With HSE06 ΔSCF on r²SCAN geometries, we obtain for a hydroxyl's O at interstitial H (charge +1) in a-InGaZnO4 (low density, 4.75 g/cc) (remark: a learned potential made the glass; without the cell's charged background, about 0.2 eV higher per unit of positive charge; some sites aren't minima in HSE06; some sites include a lasting rearrangement of the glass) a ΔBE(O 1s) vs. the defect-free film's O mean, avg. of the 3 sites bonded to 2 In + 1 Zn of 1.61 eV, an O 1s core-level shift (CLS) averaged over the 3 sites with 3 In as bonded neighbours and referenced to the mean O binding energy in the defect-free film of 1.93 eV, a ΔBE(O 1s) vs. the defect-free film's O mean, avg. of the 3 sites bonded to 1 In + 1 Ga of 1.94 eV, an O 1s BE shift vs. the defect-free film's O mean (average of the 3 sites with 1 In, 1 Ga, and 1 Zn nearest neighbors) of 2.00 eV and a ΔBE(O 1s) vs. the defect-free film's O mean, avg. of the 7 sites bonded to 1 In + 2 Zn of 1.59 eV.